Simulation summary

dissociative electron attachment to gas-phase SiH3(vinyl) yielding C2H3⁻ and neutral SiH3 by r2SCAN-D4//ωB97X-D3(BJ) (remark: not checked against measurements) -> minimum energy thermochemically required for the reaction at 0 K 3.29 eV
β-ZrF4 (100) surface, ligand transfer F* + GeCl4 → Cl* + GeFCl3, which hands Cl to a top Zr atom (originally bonded to 6 F), 1.54 nm² cell by ωB97M-V//r2SCAN+rVV10 (remark: r2SCAN+rVV10 missed its lab check on barriers) -> activation barrier relative to the adsorbed state 0.75 eV, transition-state energy vs. reactants at infinite separation 0.15 eV, reverse barrier from the adsorbed products 0.49 eV, max_(i<j) (E_j − E_i) along the reaction path, including desorption 0.97 eV